Calculated properties

The (001) surface of LuB12 in Fm-3m (3.7 Å film) was studied in PBEsol, where its density of states within about 0.2 eV of the Fermi level equals 0.344 states/eV per atom.